Calculated properties

| formula | space group | case | theory | remark | vacuum work function [eV] |
|---|---|---|---|---|---|
| In2PbF4 (indium lead fluoride) | - | Va_Pb^{×} in a sheet, 28-atom cell | DFT-PBEsol | doubtful | 4.92 |
| PtNi2Cu3 | P-6m2 | (11-20) surface, 3.9 Å film | DFT-r2SCAN | - | 4.62 |
| V-Tc compound VTc | Pm-3m | (1 1 0) face, 10.6 Å film | DFT-PBEsol | - | 4.74 |
| ScHfP2 (scandium hafnium phosphide) | R-3m | (10-10) face, 4.2 Å film | DFT-PBEsol | - | 4.04 |
| Ti-Cu compound TiCu4 | Pnma | (1 0 0) face, 8.9 Å film | HISS | - | 4.18 |
| CaTi2N3 (calcium titanium nitride) | Immm | (0 1 0) face, 4.1 Å film | DFT-PBEsol | - | 2.38 |
| Ti-Ta-Mo compound Ti2TaMo6 | C2/m | (0 1 0) face, 6.6 Å film | r²SCAN+SOC | - | 4.76 |
| ferropseudobrookite (Ti2FeO5) | - | (0 0 1) face, 5.0 Å film | DFT-PBEsol | - | 3.79 |
| Lu-Ni-Al compound LuNiAl2 | Cmcm | (0 0 1) face, 13.5 Å film | DFT-r2SCAN | - | 4.05 |
| Y3Zn2Ga | P-3m1 | (10-10) surface, 8.6 Å film | vdW-DF | - | 2.76 |
| Pu (1 1 0) surface | Fddd | 10.3 Å film | r²SCAN+SOC | - | 3.47 |
| Rh-Pd compound RhPd | P3m1 | (11-20) face, 8.1 Å film | DFT-r2SCAN | - | 4.64 |
| Ba2CuO3 | Immm | (100) surface, 5.6 Å film | MS-PBEl | - | 2.81 |
| half-Heusler ZrIrAs | F-43m | (110) surface, 17.2 Å film | DFT-PBEsol | - | 3.89 |
| YPdZn | P-62m | (10-10) surface, 6.2 Å film | DFT-PBEsol | - | 3.28 |
| ZnSr2GeN (0 1 0) surface | P21/m | 5.6 Å film | DFT-r2SCAN | - | 2.58 |
| La3Sb | Pm-3m | (111) surface, 8.5 Å film | DFT-r2SCAN | - | 2.83 |
| Ti-Cr-Ir compound Ti2CrIr | Fm-3m | (1 1 0) face, 8.6 Å film | DFT-r2SCAN | - | 4.52 |
| Sc-Ni-Sn compound ScNiSn | Pnma | (1 0 0) face, 6.6 Å film | DFT-r2SCAN | - | 4.13 |
| Ag-In compound Ag2In | Pnma | (0 1 0) face, 8.4 Å film | DFT-PBEsol | - | 4.28 |
| Ta8Rh | - | (110) film, about 14 Å thick, with Mo for the outermost Ta | DFT-HSE06 | - | 4.66 |
| Al | - | (0001)-cut slab, about 14 Å thick, with Ti for the outermost Al | DFT-HSE06 | doubtful | 4.55 |
| Ta-W-Ru compound Ta5W4Ru | - | (110)-cut slab, about 9 Å thick, with Cu for the outermost Ru | DFT-HSE06 | - | 4.85 |
| LaNiGe2 (lanthanum nickel germanide) | Pnma | (0 1 0) face, 10.5 Å film | DFT-r2SCAN | - | 3.76 |